First-principles data

According to DFT-r2SCAN, Ba$_2$MgRhO$_6$ (Fm$\bar{3}$m) has an energy of formation of -2.2 eV/atom.
At the DFT-r2SCAN level, V$_3$Mn$_2$ (P4/mmm) shows an absorption of a small sphere in water (400 to 700 nm) of 9.7 μm²/μm³ and an absorption of a small sphere in water (700 to 1350 nm) of 5.4 μm²/μm³.